[DFT-r2SCAN] PdCo7Si2Ge2 [Pm], neutral Co vacancy (site 2 of 7), 24-atom cell: mean outward shift of the defect site's first shell of neighbours = -0.011 Å, largest shift of a host atom = 0.194 Å
[DFT-r2SCAN] C3OSc8Se4 [R-3m, #166], neutral vacant scandium site (VSc) (next to 2 C and 1 O), 32-atom cell, from the pure elements: formation energy = 3.46 eV